Sb4As2TeSe3 [Cm]; r2SCAN+D3(BJ); average distance d$_{avg}$ from Te to the 3 nearest atoms: 2.994 Å; average distance d$_{avg}$ from Se to the 3 nearest atoms: 2.791 Å
Zn$_{2}$HgBiI$_{3}$ [Pm]; r²SCAN; average distance d$_{avg}$ from Hg to the 2 nearest atoms: 2.832 Å; average distance d$_{avg}$ from Zn to the 2 nearest atoms: 2.638 Å